Computed values

When Si3H8(ads) → SiH3SiHSiH3(ads) + H(ads) on Si-terminated tetragonal WSi2(112) is calculated with harmonic transition-state theory on RPBE//rev-vdW-DF2, the log10 of the reverse reaction rate per site in s⁻¹ at unit coverages and 300 °C is -2.1 and the log10 of the reactive sticking probability at 300 °C is -10.3.
We ran RPBE//rev-vdW-DF2 on the elementary step MoOBr4* + * → MoBr4* + O* on Mo(111) (remark: only an estimate, as no saddle converged; a reactant or product has no intact minimum) and found that its apparent activation energy relative to the gas-phase reactant is -5.09 eV.